| formula | symmetry | system | method | result |
|---|---|---|---|---|
| tetragonal Cu<sub>4</sub>Pt<sub>5</sub>Mo | #123 | +2% biaxial strain in (001), no Poisson relaxation | SevenNet-0 (machine-learned potential) | energy relative to the unstrained cell 16.33 meV/atom; mean in-plane stress, positive in tension 8.674 GPa |
| orthorhombic Ti<sub>2</sub>ZrHfAs<sub>2</sub> | #65 | - | GGA-PBEsol | bulk modulus 152 GPa |
| trigonal Ga<sub>4</sub>P<sub>2</sub>AsSb | #156 | (0001)-plane biaxial strain: +1.5% | GGA-PBEsol | volume 23 Å³/atom |
| hexagonal CdAlZr<sub>4</sub>C<sub>2</sub> | #187 | - | GGA-PBEsol | calculated band gap 0.0 eV |
| Pt3ZnPbSb | Amm2 | - | HSE | density of states within about 0.4 eV of the Fermi level 0.296 states/eV per atom |
| trigonal Pb<sub>3</sub>GeSn<sub>2</sub> | #156 | - | MACE-MPA-0 (machine-learned potential) | elastic constant C44 8.13 GPa; Poisson's ratio (Hill average) 0.369; longitudinal speed of sound in a polycrystal 2.449 km/s; transverse speed of sound in a polycrystal 1.115 km/s; elastic Debye temperature 112.4 K |
| orthorhombic La<sub>2</sub>MgCaO<sub>5</sub> | #71 | - | TASK | calculated band gap 4.1 eV |
| alpha-Sn | #227 | +3% shear deformation between [001] and [110] | OFR2 | density of states within about 0.2 eV of the Fermi level 0.045 states/eV per atom; energy relative to the unstrained cell 4.029 meV/atom; shear stress 0.854 GPa |